DFT results

Cs6InAs3 (P21/m, monoclinic) was studied in PBE, where its average distance from Cs to its 11 nearest neighbors equals 4.012 Å.